Task: estimate the ωB97M-V/SMD//B3LYP-D4 result for the third intermediate in the aqueous cleavage of the Si-O bond of Si(OSiH3)(OH)2-OSiH3 (a cluster model of SiO2) by acid hydrolysis with H3O⁺ (4 further explicit waters, etchant at 1 mol/L, associative path; at this point: adduct).
Answer: Si-O Wiberg bond order (bond to the leaving group) 0.41, intrinsic atomic orbital charge on the central Si 1.89 e and intrinsic atomic orbital charge on the leaving O -0.84 e

Q: What does LAK ΔSCF on r2SCAN geometries give for an O atom (neighbours In at 2.02 Å (which has 5 O), In at 2.08 Å (6 O), In at 2.09 Å (5 O)) in amorphous In-Ga oxide (In:Ga = 1:1) (defect-free, quenched sample 6) (remark: not checked against measurements; a learned potential made the glass)?
A: The core-level O 1s binding-energy shift (relative to its element's mean in the defect-free film) is 0.03 eV.

Task: estimate the DD-r2SCAN result for Cr_{Si} in sinoite (disilicon dinitride oxide) (net spin 3 μB at charge -1 and 4 μB at charge -2) (remark: such values missed their lab check).
Answer: vertical emission energy if radiative (electron capture at charge -1) 1.16 eV, vertical photoionization energy (electron release from charge -2) 3.26 eV, vertical emission energy if radiative (hole capture at charge -2) 4.79 eV and vertical photoionization energy (hole release from charge -1) 6.88 eV

Q: What does rev-vdW-DF2 give for the loss of one F atom from adsorbed HfNF2 to the Hf/N-terminated HfN(100) surface, leaving HfNF* and F* (remark: this method missed its lab check)?
A: The activation barrier from the adsorbed reactant is 1.21 eV.

Q: What does rev-vdW-DF2 give for SiI2N(CH3)2 on Si-terminated ZrSi2(021) (cell axes c < a < b) (remark: some starts fell apart, so it may be short-lived)?
A: The net Bader charge on the adsorbate is -0.71 e, the work function change on adsorption (one adsorbate per 0.92 nm²) is -0.82 eV and the highest harmonic wavenumber of the adsorbate is 3018 cm-1.

Task: estimate the rev-vdW-DF2 result for CF3CHO adsorbed on Ir(111) precovered with 3.9 N per nm² (1.03 nm² cell).
Answer: net Bader charge on the adsorbate -0.53 e, work function change on adsorption 0.35 eV and highest harmonic wavenumber of the adsorbate 2812 cm-1

Q: What does r²SCAN give for Pt_{Ta} in ferroelectric lithium metatantalate (R3c) (remark: the spin is unsure)?
A: The unpaired electrons (charge +3) is 2, the unpaired electrons (charge +2) is 3, the unpaired electrons (charge +1) is 2, the unpaired electrons (charge 0) is 1, the unpaired electrons (charge -1) is 0.0 and the unpaired electrons (charge -2) is 1.

Task: estimate the LAK on r2SCAN geometries result for a Ga atom (bonded to 4 O; 2.88 Å from the defect) at interstitial H (charge -1; as H on metal; nearest metals Ga at 1.5 Å, Ga at 2.7 Å, Ga at 2.9 Å, In at 3.2 Å and Ga at 3.3 Å) in amorphous indium-gallium oxide (1:5 In:Ga) (remark: such values missed their lab check; a learned potential made the glass; usually not the lowest form at this charge; includes a lasting rearrangement of the glass).
Answer: quadrupole coupling C_Q of ⁷¹Ga -16.6 MHz

Q: What does DD-PBE0 on HSE06 geometries give for the Vac_{O}–Ga_{Al} center in theta-aluminum(III) oxide (C2/m) (charge -1, spin 1/2, on the Al site with 4 O at a mean 1.77 Å and the O site with 3 Al at a mean 1.79 Å, about C1 symmetry, nucleus: O with 3 Al at 1.88 to 1.94 Å and 1 Ga at 1.99 Å, 4.54 Å from the atom with the most spin)?
A: The isotropic ¹⁷O hyperfine coupling a is -67.2 MHz, the axial ¹⁷O hyperfine coupling b (A∥ = a + 2b) is -6.49 MHz, the quadrupole coupling eQVzz/h of ¹⁷O is -0.57 MHz and the net spin on the atom (in its Voronoi cell) is 0.045 electrons.

Task: estimate the PBEsol on HSE06 geometries result for F on O's site next to Y on Zr's site in HfZrO4 (Pc) (polar orthorhombic phase, Hf and Zr in alternate (001) planes, charge -1, spin 1/2, on the O site with 1 Hf and 2 Zr at a mean 2.11 Å, about C1 symmetry, nucleus: Zr with 7 O at 2.07 to 2.22 Å, 3.33 Å from the atom with the most spin) (remark: this charge is never the stable one).
Answer: net spin on the atom (in its Voronoi cell) 0.123 electrons

Task: estimate the r2SCAN on HSE06 geometries result for interstitial Mo in wurtzite GaN (P63mc) (charge +2, spin 1, about Cs symmetry, nucleus: N with 3 Ga at 1.93 to 1.96 Å and 1 Mo at 2.08 Å, 2.08 Å from the atom with the most spin).
Answer: quadrupole coupling eQVzz/h of ¹⁴N -1.42 MHz and net spin on the atom (in its Voronoi cell) 0.153 electrons

Task: estimate the GGA-PBEsol result for a single In adatom on bare TaC(100) (unreacted with the surface) (remark: the same calculation in r2SCAN+rVV10 missed its lab check).
Answer: binding energy against the free atom (positive if bound) 2.49 eV

Q: What does r2SCAN on HSE06 geometries give for the Sc_{Hf}–S_{O} center in monoclinic hafnium(IV) oxide (charge 0, spin 1/2, on the O site with 3 Hf at a mean 2.08 Å, about C1 symmetry, nucleus: Hf with 6 O at 2.04 to 2.21 Å and 1 S at 2.85 Å, 2.85 Å from the atom with the most spin) (remark: this charge is never the stable one; the isotropic part lacks core polarization)?
A: The isotropic ¹⁷⁷Hf hyperfine coupling a is 6.71 MHz and the axial ¹⁷⁷Hf hyperfine coupling b (A∥ = a + 2b) is 2.79 MHz.

Task: estimate the HSE result for Bi_{Si} in α-quartz silicon(IV) oxide (charge 0, spin 1/2, about C1 symmetry, nucleus: O with 1 Si at 1.60 Å and 1 Bi at 2.02 Å, 3.15 Å from the atom with the most spin).
Answer: principal ¹⁷O hyperfine value (smallest in size) -43.8 MHz, principal ¹⁷O hyperfine value (middle in size) -44.4 MHz, principal ¹⁷O hyperfine value (largest in size) -78.2 MHz and core-polarization part of the isotropic ¹⁷O hyperfine coupling 7.93 MHz

Task: estimate the r²SCAN result for a Zn atom (with a share of the trapped electrons; neighbours O at 1.99, 2.05 and 2.05 Å; nearest metal Zn at 2.51 Å; 4.37 Å from the defect) at interstitial H (charge -1; as a hydroxyl; nearest metals Zn at 2.5 Å, Ga at 2.5 Å, Zn at 2.5 Å, Ga at 2.7 Å and Zn at 3.0 Å) in amorphous In-Ga-Zn oxide (In:Ga:Zn = 1:3:6) (remark: not checked against measurements; a learned potential made the glass; metals trap two of the electrons, and in HSE06 such forms are almost never as stable as charge +1; includes a lasting rearrangement of the glass; without the cell's charged background, about 0.2 eV higher per unit of positive charge; with the core hole its sign may differ).
Answer: initial-state Zn 1s binding-energy shift (relative to its element's mean in the defect-free film) 0.59 eV and initial-state Zn 1s binding-energy shift (relative to the same atom without the defect) 0.72 eV

Task: estimate the RPBE//rev-vdW-DF2 result for the reaction Mo(C6H6)(CO)3* → Mo(cyclo[CCHCHCHCHCH])(CO)3* + H* on Mo(110) precovered with 11.4 H per nm² (1.75 nm² cell) (remark: the barrier may be too high, as the path starts above the reactants' lowest state).
Answer: activation barrier from the adsorbed reactant 2.41 eV and energy of the transition state relative to the gas-phase reactant 0.65 eV

Task: estimate the rev-vdW-DF2 result for P_Ni at the CSL interface between NiAl(110) and bilayer graphene (one solute atom per 1.04 nm², matched at 9:20 surface cells, rotated by 30°, graphene strained by 0.8% and -1.2%) (remark: the same calculation in r2SCAN missed its lab check; an idealized interface, with no sites tried inside the graphene).
Answer: Rice-Wang change in the work of separation per solute atom (negative if embrittling) (solute on the NiAl fracture surface) -0.03 eV

Q: What does DD-PBE0 on HSE06 geometries give for the W_{In}–Mg_{Zn} center in indium gallium zinc oxide (P2/m) (Ga and Zn ordered in rows, charge +1, spin 1, on the In site with 6 O at a mean 2.19 Å, about C1 symmetry, nucleus: Ga with 5 O at 1.86 to 2.16 Å, 3.6 Å from the atom with the most spin) (remark: sensitive to the k-mesh; rough, as it's sensitive to the k-mesh; the isotropic part lacks core polarization)?
A: The isotropic ⁶⁹Ga hyperfine coupling a is 15.1 MHz and the axial ⁶⁹Ga hyperfine coupling b (A∥ = a + 2b) is 0.74 MHz.

Q: What does HSE give for O_i near the SiO2/4H-SiC(11-20) interface (3.5 Å into the amorphous SiO2 from interface 1, bonded to 1 O + 1 Si at charge +1, bonded to 2 Si at charge -2) (remark: one site in one model; the defect moves or rebonds away from this site; this method missed its lab check)?
A: The isotropic O-17 hyperfine coupling of the atom with the most spin (charge state -1) is -43.9 MHz.

Q: What does LAK with a full core hole on r2SCAN geometries give for an O atom (neighbours Zn at 1.87 Å (which has 3 O), Zn at 1.98 Å (4 O), Zn at 2.04 Å (4 O), Zn at 2.07 Å (5 O); 2.93 Å from the defect) at an O vacancy (charge +2; the missing O was bonded to 2 Ga and 1 Zn; nearest metals Ga at 1.4 Å, Zn at 2.2 Å, Ga at 2.5 Å, Zn at 2.7 Å and Zn at 2.8 Å) in amorphous In-Ga-Zn oxide (In:Ga:Zn = 2:1:3) (1 eV broadening, energy scale calibrated to ZnO's measured peak) (remark: such values missed their lab check; a learned potential made the glass; includes a lasting rearrangement of the glass)?
A: The onset of the O K-edge absorption (where the cross-section reaches 0.25 Mb) is 531.96 eV, the centroid of the O K-edge absorption (over 528 to 548 eV) is 538.57 eV, the peak energy of the O K-edge absorption (1st of 3 peaks) is 533.4 eV, the peak energy of the O K-edge absorption (2nd of 3 peaks) is 535.8 eV and the peak energy of the O K-edge absorption (3rd of 3 peaks) is 543.5 eV.

Q: What does LAK on r2SCAN geometries give for an O atom (bonded to 1 Ga and 3 Zn at 1.87 to 2.17 Å) in amorphous gallium-zinc oxide (1:1 Ga:Zn) (defect-free, quenched sample 7) (remark: such values missed their lab check; a learned potential made the glass)?
A: The quadrupole coupling C_Q of ¹⁷O is -2.64 MHz.

Q: What does RPBE ΔSCF on r2SCAN+rVV10 geometries give for a C atom (in C4CrO4; bonded to O and Cr, and to Rh of the surface; C-O 1.17 Å, C-Cr 2.02 Å, C-surface Rh 2.03 Å) of reacted Cr(CO)6 (split into C4CrO4 (on Rh) and 2 × CO (on Rh)) on bare Rh(111) (coverage 1.01 per nm²) (remark: not checked against measurements; other products may be lower)?
A: The core-level C 1s binding-energy shift (relative to C bonded to O and Cr in gaseous Cr(CO)6, after adding the adsorbate-free surface's work function) is -3.28 eV.

Q: What does LAK on r2SCAN geometries give for a Zn atom (bonded to 4 O at 1.91 to 2.03 Å) in amorphous In-Zn oxide (In:Zn = 2:1) (defect-free, quenched sample 8) (remark: such values missed their lab check; a learned potential made the glass)?
A: The quadrupole coupling C_Q of ⁶⁷Zn is 21.8 MHz.

Task: estimate the r²SCAN result for an O atom (bonded to 3 In; 3.73 Å from the defect) at interstitial H (charge -1; as a hydroxyl; nearest metals In at 2.5 Å, In at 2.6 Å, In at 2.6 Å, In at 2.8 Å and In at 2.9 Å) in amorphous indium-zinc oxide (5:1 In:Zn) (remark: not checked against measurements; a learned potential made the glass; it may ionize in a larger cell; metals trap two of the electrons, and in HSE06 such forms are almost never as stable as charge +1; without the cell's charged background, about 0.2 eV higher per unit of positive charge; with the core hole its sign may differ).
Answer: initial-state O 1s binding-energy shift (relative to its element's mean in the defect-free film) -0.31 eV and initial-state O 1s binding-energy shift (relative to the same atom without the defect) 0.13 eV

Q: What does PBEsol ΔSCF on r2SCAN+rVV10 geometries give for a surface Ta atom (bonded to 10 Ta, and to O of the adsorbate; 0.1 Å above the adsorbate-free surface's top heavy atom; Ta-Ta 2.85 to 3.39 Å, Ta-adsorbate O 2.09 Å) beside intact adsorbed hexafluoroacetylacetone (enol) on adsorbate-free Ta(110) (coverage 0.81 per nm²) (remark: its lab check passed, but had no case like this)?
A: The core-level Ta 4f7/2 binding energy (from the Fermi level, calibrated to one measured line) is 22.45 eV and the core-level Ta 4f7/2 binding-energy shift (relative to the substrate's own line) is 0.88 eV.

Q: What does r²SCAN give for an interstitial Ir atom in organosilicate glass (SiCOH) with one methyl per three Si atoms (charge 0, mean over cells' lowest sites) (remark: the glass is a bond-switching model)?
A: The Bader charge of Ir is -0.27 e and the net spin moment is 1 μB.

Task: estimate the HSE06 on r2SCAN geometries result for an O atom (bonded to 2 Ga and 1 Zn; 2.89 Å from the defect) at an O vacancy (charge 0; the missing O was bonded to 2 Ga and 1 Zn; nearest metals Ga at 1.5 Å, Ga at 1.6 Å, Zn at 2.4 Å, Zn at 3.1 Å and Ga at 3.2 Å) in amorphous Ga-Zn oxide (Ga:Zn = 2:1) (remark: such values missed their lab check; a learned potential made the glass).
Answer: quadrupole coupling C_Q of ¹⁷O 4.96 MHz

Q: What does RPBE ΔSCF on r2SCAN+rVV10 geometries give for a surface Ti atom (bonded to 8 Si, and to I and Ti of the adsorbate; level with the adsorbate-free surface's top heavy atom; one of 2 alike) beside intact adsorbed TiI4 on clean (001)-oriented C54 TiSi2 surface (coverage 0.64 per nm²) (remark: its lab check passed, but had no case like this; the thin slab distorts; the surface is metastable, as it has a lower form; partly dissociated, with a bond stretched by over 18%; its calibration, in a metal, may not carry over)?
A: The core-level Ti 2p3/2 binding energy (from the Fermi level, calibrated to one measured line) is 453.90 eV.

Task: estimate the LAK on r2SCAN geometries result for a Zn atom (neighbours O at 1.94, 1.97, 1.99 and 2.02 Å; nearest metal Zn at 2.72 Å; 4.17 Å from the defect) at an O vacancy with one H 2.1 Å away (charge 0; as H on metal; the missing O was bonded to 1 Ga and 3 Zn; the metals nearest to the vacant site are Ga at 1.7 Å, Zn at 2.1 Å, Zn at 2.4 Å, Zn at 2.4 Å and Zn at 3.3 Å) in amorphous gallium-zinc oxide (1:2 Ga:Zn) (remark: not checked against measurements; a learned potential made the glass; it may ionize in a larger cell; the isotropic part lacks core polarization; this form is never the stable one in HSE06).
Answer: isotropic ⁶⁷Zn hyperfine coupling 26.3 MHz, principal ⁶⁷Zn hyperfine value (smallest in size) 25.2 MHz, principal ⁶⁷Zn hyperfine value (middle in size) 25.6 MHz and principal ⁶⁷Zn hyperfine value (largest in size) 28.1 MHz

Q: What does one-shot HSE06 on r2SCAN+rVV10 orbitals and geometries give for a free-standing Hf0.5Zr0.5O2 slab (parent phase: monoclinic P21/c, orientation: (001), cation layers: 6) (Hf and Zr in alternate planes, 2×1 cell, bare, doped with 2 Y for Hf and 1 O vacancy per 53 Å² cell, dopants in the middle layers) (remark: not checked against measurements)?
A: The solution energy (taking up bixbyite Y2O3 and giving off monoclinic HfO2) is 0.625 eV per Y.

Q: What does r²SCAN give for an O atom (bonded to 2 Ga and 1 Zn; 2.78 Å from the defect) at an O vacancy (charge +2; the missing O was bonded to 2 Ga and 1 Zn; nearest metals Zn at 2.1 Å, Ga at 2.4 Å, Ga at 2.6 Å, Ga at 2.9 Å and Ga at 3.2 Å) in amorphous gallium-zinc oxide (5:1 Ga:Zn) (remark: not checked against measurements; a learned potential made the glass; without the cell's charged background, about 0.2 eV higher per unit of positive charge; with the core hole its sign may differ)?
A: The initial-state O 1s binding-energy shift (relative to its element's mean in the defect-free film) is 0.13 eV and the initial-state O 1s binding-energy shift (relative to the same atom without the defect) is 0.29 eV.

Q: What does r²SCAN give for Os migration by the vacancy mechanism in W2C (P-31m) (on W's site, paired with a vacancy of W, rich limits set by the pure elements or spontaneous vacancies, ignoring other compounds) (remark: this method missed its lab check; diffusion in real samples may be far faster)?
A: The activation energy of diffusion with equilibrium vacancies (W-rich) is 3.90 eV and the activation energy of diffusion with equilibrium vacancies (C-rich) is 3.86 eV.